First-principles data

* Ge3Ni2Pt7Tm2 (C2/c): GGA-PBE (remark: 4f levels left out) computed gap between occupied and unoccupied bands at the sampled k-points (may overestimate the band gap, reported as 0 below 0.1 eV) 0.00 eV
* F4NiO12V7 (Cm): r²SCAN computed gap between occupied and unoccupied bands at the sampled k-points (may overestimate the band gap, reported as 0 below 0.1 eV) 0.17 eV
* Ba4Fe6La2O13 (Fmmm): PBE+U computed gap between occupied and unoccupied bands at the sampled k-points (may overestimate the band gap, reported as 0 below 0.1 eV) 1.73 eV
* F5LiMn2 (Cmcm): r²SCAN computed gap between occupied and unoccupied bands at the sampled k-points (may overestimate the band gap, reported as 0 below 0.1 eV) 3.18 eV
* Mn3O12TlV4 (Im-3): PBE+U computed gap between occupied and unoccupied bands at the sampled k-points (may overestimate the band gap, reported as 0 below 0.1 eV) 0.00 eV
* AsCrFeO5 (C2/c): PBE+U computed gap between occupied and unoccupied bands at the sampled k-points (may overestimate the band gap, reported as 0 below 0.1 eV) 2.05 eV
* AgCr2Li3O6 (C2/m): PBE+U computed gap between occupied and unoccupied bands at the sampled k-points (may overestimate the band gap, reported as 0 below 0.1 eV) 0.34 eV
* Na3LiMn8O16 (Pm): r²SCAN computed gap between occupied and unoccupied bands at the sampled k-points (may overestimate the band gap, reported as 0 below 0.1 eV) 0.38 eV